Calculated properties

Crystal & Space group & Case & Theory & Remark & Isotropic component of the ¹⁸³W hyperfine interaction [MHz] \\
\hline
InGaZnO4 & P2/m & W on In's site, Ga and Zn ordered in rows, charge +2, spin 1/2, on the In site with 6 O at a mean 2.19 Å, about Ci symmetry, nucleus: W with 6 O at 1.92 to 2.04 Å, part of the defect and with the most spin & PBEsol on HSE06 geometries & transition-metal guests' couplings missed their lab check; sensitive to the k-mesh; much of the isotropic part may be the PAW potential's error; the PAW potential made test molecules' isotropic parts too large; the orbital term is left out, and may be large; the isotropic part lacks core polarization & -0.29 \\
monoclinic hafnium dioxide & P2$_{1}$/c, no. 14 & nearest-neighbor Lu$_\text{Hf}$–W$_\text{Hf}$ pair, charge -1, spin 1, about C1 symmetry, nucleus: W with 7 O at 1.99 to 2.19 Å, part of the defect and with the most spin & DD-PBE0 on HSE06 geometries & transition-metal guests' couplings missed their lab check; much of the isotropic part may be the PAW potential's error; the PAW potential made test molecules' isotropic parts too large; the orbital term is left out, and may be large; the isotropic part lacks core polarization & -197 \\